First-principles data

gaseous SiBr3, name: tribromosilyl radical | r2SCAN-D4//ωB97X-D3(BJ) (remark: not checked against measurements) | VIE: 8.71 eV | EA (vertical): 1.95 eV | adiabatic electron affinity EA_ad: 2.90 eV | VDE of the anion: 3.58 eV
gaseous InBr3(NCMe), name: (acetonitrile)tribromoindium | B2GP-PLYP-D3(BJ)//ωB97X-D3(BJ) (remark: not checked against measurements) | VIE: 9.92 eV | adiabatic ionization energy: 9.12 eV | EA (adiabatic, anion made up of loosely associated fragments): 2.01 eV | vertical detachment energy of the anion (weakly bound fragments): 3.78 eV
gaseous SiPhCl2, name: dichloro(phenyl)silicon | r2SCAN-D4//ωB97X-D3(BJ) (remark: not checked against measurements) | VIE: 7.89 eV | adiabatic ionization energy: 6.87 eV | EA (vertical): 1.40 eV | adiabatic electron affinity EA_ad: 2.12 eV | VDE of the anion: 2.95 eV
gaseous AlCl2(OH), name: dichloro(hydroxo)aluminium | ωB97M-V//ωB97X-D3(BJ) (remark: not checked against measurements) | VIE: 11.90 eV | adiabatic ionization energy: 11.20 eV | adiabatic electron affinity EA_ad: 0.80 eV | VDE of the anion: 2.08 eV
gaseous GeMeEt, name: ethyl(methyl)germanium | r2SCAN-D4//ωB97X-D3(BJ) (remark: not checked against measurements) | VIE: 7.98 eV | adiabatic ionization energy: 7.55 eV | EA (vertical): 0.63 eV | adiabatic electron affinity EA_ad: 0.75 eV | VDE of the anion: 0.78 eV
gaseous Ru(OH)4, name: tetrahydroxoruthenium | PBE0-D3(BJ)//ωB97X-D3(BJ) (remark: not checked against measurements) | VIE: 9.00 eV | adiabatic ionization energy: 8.52 eV | EA (vertical): 0.48 eV | adiabatic electron affinity EA_ad: 2.50 eV | VDE of the anion: 2.90 eV
gaseous BOF, name: fluorooxoboron | ωB97M-V//ωB97X-D3(BJ) (remark: not checked against measurements) | VIE: 13.38 eV | adiabatic ionization energy: 12.91 eV
gaseous TaF4(NCO), name: tetrafluoro(isocyanato)tantalum | ωB97M-V//ωB97X-D3(BJ) (remark: not checked against measurements) | VIE: 12.25 eV | adiabatic ionization energy: 10.87 eV | EA (vertical): 0.96 eV | adiabatic electron affinity EA_ad: 1.49 eV | VDE of the anion: 2.73 eV
gaseous GaMe3(SMe2), name: (dimethyl sulfide)trimethylgallium | ωB97M-V//ωB97X-D3(BJ) (remark: not checked against measurements) | VIE: 8.85 eV | adiabatic ionization energy: 7.77 eV | EA (adiabatic, anion made up of loosely associated fragments): 0.09 eV
gaseous RuH(PF3)4, name: hydridotetrakis(trifluorophosphine)ruthenium | B2GP-PLYP-D3(BJ)//ωB97X-D3(BJ) (remark: not checked against measurements) | VIE: 8.25 eV | adiabatic ionization energy: 7.36 eV | EA (vertical): 2.71 eV | adiabatic electron affinity EA_ad: 3.65 eV | VDE of the anion: 4.93 eV
gaseous PtBr2(CO), name: dibromo(carbonyl)platinum | r2SCAN-D4//ωB97X-D3(BJ) (remark: not checked against measurements) | VIE: 9.12 eV | adiabatic ionization energy: 9.12 eV | EA (vertical): 2.50 eV | adiabatic electron affinity EA_ad: 3.19 eV | VDE of the anion: 3.57 eV
gaseous CF3CH2OCF2CHF2, name: 1,1,2,2-tetrafluoroethyl 2,2,2-trifluoroethyl ether | PBE0-D3(BJ)//ωB97X-D3(BJ) | VIE: 12.17 eV | adiabatic ionization energy: 10.87 eV
gaseous GaMe2(NHtBu), name: (tert-butylamido)dimethylgallium | r2SCAN-D4//ωB97X-D3(BJ) (remark: this method's mean absolute error is over its lab check's limit) | VIE: 8.04 eV
gaseous ZrCpH, name: (cyclopentadienyl)hydridozirconium | r2SCAN-D4//ωB97X-D3(BJ) (remark: not checked against measurements) | VIE: 6.28 eV | adiabatic ionization energy: 6.02 eV | EA (vertical): 0.60 eV
gaseous PH2(NH2), name: aminophosphine | ωB97M-V//ωB97X-D3(BJ) (remark: not checked against measurements) | VIE: 9.86 eV | adiabatic ionization energy: 8.53 eV
gaseous Mo(OAc)2, name: bis(acetato)molybdenum | PBE0-D3(BJ)//ωB97X-D3(BJ) (remark: not checked against measurements) | VIE: 8.04 eV | adiabatic ionization energy: 7.23 eV | EA (vertical): 0.12 eV